CoFe3Ni2 in Pmmm, at 5 GPa by DFT (PBE) → computed electronic band gap 0.00 eV
Mo2SSe2Te in P3m1, +1.5% biaxial strain parallel to (0001), zero out-of-plane strain by LDA (VWN) → computed electronic band gap 0.30 eV
C2FTi3 in P-4m2 by DFT (PBEsol) → computed electronic band gap 0.00 eV
O6PbSrTi2 in P4mm, ordering with P4mm symmetry, 33% of pairs unlike by HSE06 hybrid DFT → computed electronic band gap 3.30 eV; vs measured: Pb0.5Sr0.5TiO3 (alloy): optical gap 3.55 eV (film)
Mo3Te8W in Pmm2, +3% [010]/[001] shear strain by HSE06@PBE → computed electronic band gap 1.12 eV
Sc2BAlN4 in P4/mmm by DFT (PBEsol) (remark: doubtful: the gap is so narrow that the bands may be crossed or inverted) → computed electronic band gap 0.11 eV
zinc-blende SZn in F-43m, at 3 GPa by HSE06@PBE → computed electronic band gap 3.34 eV; vs measured: SZn (zincblende, F-43m) at ambient pressure: band gap 3.8 eV (direct)
Hg2MgSe6Zn3 in P31m by HSE06 hybrid DFT → computed electronic band gap 1.70 eV